Calculations on RbInSb4 (C2) with HSE yield a calculated band-gap energy of 1.60 eV. Calculations on rhombohedral Cu₃ZnS₈ (R3̄, No. 148) with r²SCAN, from the optical spectrum yield a plasma frequency of the Drude term of 3.49 eV. With r²SCAN, we obtain for hexagonal MgHfTaN₃ (P6̄m2, No. 187) a rigidity modulus of 158 GPa and an elastic modulus (E) of 388 GPa. With HSE06+D3, we obtain for BaCd2Sb2 (Pnma) a magnetic moment of 0.00 μB per atom.